DFT results

Task: estimate the r2SCAN+D3(BJ) result for Sn2Ti2SSe7 (space group Cm).
Answer: calculated band gap 0.00 eV

Q: What does r2SCAN meta-GGA give for the (100) facet of Cu2LaP2 (space group I4/mmm) (3.9 Å slab)?
A: The mean NN distance is 2.374 Å, the geometric slab thickness excluding atomic radii is 3.828 Å and the shortest interatomic distance is 2.249 Å.